Simulation summary

outward migration of F at the CsCl-structured RuSi(110) surface with mixed Ru/Si termination (areal density 1.4 F atoms/nm², from the strongest binding site no more than 2.15 Å below the surface to the strongest one on it) was studied in rev-vdW-DF2 (remark: not checked against measurements; the shallow and deep sites lie at nearly one depth; a host atom moved far off its site; metastable, as a structure with a displaced host atom lies lower; rough, as the saddle is mainly a motion of other atoms; the saddle leads to a state with a displaced host atom), where its zero-point correction to the barrier equals -0.02 eV and its rate prefactor (300 °C) equals 5.6e+12 s⁻¹.